Computed values

optB88-vdW//rev-vdW-DF2 gives the dissociation of adsorbed N2H4 into 2 adsorbed NH2 on Rh(111) at an acac precoverage of 1.3 nm⁻² (1.57 nm² cell, acac: acetylacetonate) (remark: the same calculation in rev-vdW-DF2 missed its lab check on clean surfaces' barriers) a transition-state energy relative to the adsorbed reactant of 0.44 eV and a reverse reaction barrier with respect to separately adsorbed products of 1.57 eV.
PBE0-D3(BJ)//ωB97X-D3(BJ) gives the silyl-transfer reaction AlCl3 + SiH2Cl2 → Al(SiHCl2)Cl2 + HCl in the gas phase (remark: not checked against measurements) a ΔH‡ (298 K, singlet path, vs. separated reactants) of 139.0 kJ mol⁻¹.
transition-state theory on r2SCAN+rVV10 gives the reaction RuO4 → RuO3* + O* at a full inhibitor layer of methanesulfonic acid (bound by MeSO3H → CH3SO3* + ½ H2; 5.4 per nm²), less one molecule per cell, on bare copper(111) (1.48 nm² surface unit cell, gas-phase pressure of 10 Pa) (remark: not checked against measurements; the inhibitors move aside, over an unknown barrier; the product can fall back, so it assumes a further step that takes 1 s; the reference layer relaxed to a lower form; with estimated vibrations) a base-10 logarithm of the per-site net rate in s⁻¹ at 150 °C, assuming no competing reactions of -7.1, a base-10 logarithm of the per-site net rate in s⁻¹ at 250 °C, assuming no competing reactions of -5.6 and a base-10 logarithm of the per-site net rate in s⁻¹ at 350 °C, assuming no competing reactions of -4.6.
PBE0-D3(BJ)//ωB97X-D3(BJ) predicts that gaseous InCl(OiPr) (name: chloro(isopropoxo)indium) (remark: not checked against measurements) has a vertical ionization energy of 8.33 eV, an EA (vertical) of 2.16 eV, an AEA of 2.85 eV and a vertical detachment energy of the anion of 3.29 eV.